When ordered In1.5Ga0.5O3 in R3, No. 146 (biaxially strained by +2% in the (0001) plane) is calculated with DFT (LDA) (remark: doubtful), the hole effective mass mh* harmonically averaged over directions is 2.627 m0.
We ran PBE+D3(BJ) on GeMg2O6Si in Cc, No. 9 and found that its hole effective mass mh* harmonically averaged over directions is 3.760 m0.
We ran GLLB-SC on HfTi3O8 in Cmmm and found that its hole effective mass mh* harmonically averaged over directions is 2.348 m0.
We ran DFT-PBE on Ge3Si5 in P3m1 (-1% biaxial strain in the (0001) plane) (remark: doubtful: the gap is so narrow that the bands may be inverted) and found that its hole effective mass mh* harmonically averaged over directions is 0.152 m0.